| compound | symmetry | case | functional | remark | result |
|---|---|---|---|---|---|
| monoclinic zirconium dioxide | P21/c | (Ca_Zr–Hf_Zr) defect complex, in the q = -2 charge state | r2SCAN meta-GGA | - | Bader effective charge of an individual O atom at a distance of 1.0 Å from the defect center -1.35 e; Bader effective charge of an individual O atom at a distance of 2.2 Å from the defect center -1.30 e; Bader effective charge of an individual O atom at a distance of 2.4 Å from the defect center -1.29 e; Bader effective charge of an individual O atom at a distance of 2.5 Å from the defect center -1.31 e; Bader effective charge of an individual O atom at a distance of 2.8 Å from the defect center -1.36 e; Bader effective charge of an individual O atom at a distance of 2.9 Å from the defect center -1.34 e |
| hexagonal lanthana | - | (H_i–H_i) defect complex, charge 0, atom: O with 4 La at 2.33 to 2.46 Å, 2.4 Å from the defect | r2SCAN meta-GGA | - | net Bader charge on O in the ground state -1.36 e; change in O Bader charge relative to the perfect crystal 0.00 e |
| bare Cu2O(111) | - | O atom (in C13H17HfO; bonded to C and Hf) of reacted Hf(MeCp)2Me(OMe) (split into C13H17HfO (on O) and CH3 (on Cu)), coverage 0.81 per nm² | r2SCAN on r2SCAN+rVV10 geometries | another termination may be more stable; the surface is metastable, as it has a lower form; includes a rearrangement of the slab; other products may be lower; less sure, as electrons probably drifted into a level that the hole pulls down | final-state Bader charge of O, including the core-hole charge -0.73 e; adsorbate Bader electron gain in the core-hole state (overstates charge transfer) 0.18 |
| amorphous SiO2 with 4.1 OH per nm² | - | surface O atom (bonded to H and Si, and to Zn of the adsorbate; donating an H bond to O; 1.2 Å below the adsorbate-free surface's top heavy atom) beside the adsorbed product of the step O-H* + O-ZnMe* → (O)2Zn* + CH4 (earlier: ZnMe2 binds at O-H and loses Me as CH4), coverage 0.69 per nm² | r2SCAN on r2SCAN+rVV10 geometries | one small patch, and a learned potential made the glass; the surface is metastable, as it has a lower form; the product may have lower forms | O Bader charge (ground state) -1.48 e; final-state Bader charge of O, including the core-hole charge -0.88 e |
| monoclinic HfO2 | P21/c | Ca on Hf's site next to a vacancy of O, charge -2, on the O site with 3 Hf at 2.04 to 2.14 Å, atom: O with 2 Hf at 1.96 to 2.05 Å and 1 Ca at 2.20 Å, 2.2 Å from the defect | r2SCAN meta-GGA | the vacancy's electrons may be shared out unevenly | net Bader charge on O in the ground state -1.29 e; change in O Bader charge relative to the perfect crystal 0.00 e |
| bixbyite In2O3 | Ia-3 | Mo on In's site next to interstitial O, charge +1, on the In site with 6 O at 2.13 to 2.23 Å | r2SCAN meta-GGA | - | Bader effective charge of an individual O atom at a distance of 0.9 Å from the defect center -1.01 e; Bader effective charge of an individual O atom at a distance of 1.9 Å from the defect center -1.10 e; Bader effective charge of an individual O atom at a distance of 2.0 Å from the defect center -1.20 e; Bader effective charge of an individual O atom at a distance of 2.1 Å from the defect center -1.19 e; Bader effective charge of an individual O atom at a distance of 2.4 Å from the defect center -1.25 e; Bader effective charge of an individual O atom at a distance of 2.8 Å from the defect center -1.23 e |
| clean (010) surface of β-Ga2O3 | - | surface O atom (bonded to 2 Ga, and to Si of the adsorbate; 0.1 Å above the adsorbate-free surface's top heavy atom) beside reacted SiCl4 (split into Cl2Si (on O) and 2 × Cl (on Ga)), adsorbed at a surface density of 0.73 × 10¹⁴ per cm² | r2SCAN on r2SCAN+rVV10 geometries | the surface is metastable, as it has a lower form; other products may be lower | O Bader charge (ground state) -1.46 e; final-state Bader charge of O, including the core-hole charge -0.88 e |
| HfZrO4 (HZO) | Pc | (Sc_Hf–V_O) defect complex, polar orthorhombic phase, Hf and Zr in alternate (001) planes, charge -1, on the O site with 2 Hf at 2.13 to 2.25 Å and 2 Zr at 2.13 to 2.26 Å, atom: O with 1 Hf at 2.01 Å, 1 Zr at 2.12 Å and 1 Sc at 2.14 Å, 2.1 Å from the defect | r2SCAN meta-GGA | the vacancy's electrons may be shared out unevenly | net Bader charge on O in the ground state -1.32 e; change in O Bader charge relative to the perfect crystal 0.00 e |
| anatase (titania) | - | (Al_Ti–Y_Ti) defect complex, in the q = -2 charge state | r2SCAN meta-GGA | - | Bader effective charge of an individual O atom at a distance of 1.2 Å from the defect center -1.31 e; Bader effective charge of an individual O atom at a distance of 1.4 Å from the defect center -1.28 e; q_Bader(O) averaged over 2 atoms 2.6 Å from the defect center -1.26 e; q_Bader(O) averaged over 2 atoms 2.9 Å from the defect center -1.20 e; Bader effective charge of an individual O atom at a distance of 3.0 Å from the defect center -1.24 e; q_Bader(Ti) averaged over 2 atoms 3.0 Å from the defect center 2.30 e |